* Ti-Nb-Al compound Ti2NbAl8 (Cm): r²SCAN+rVV10 (remark: doubtful: it includes the strain energy of another functional's geometry) formation energy referenced to the C2/m phases of Nb3Al8 and Ti3Al8 -6.008 meV per atom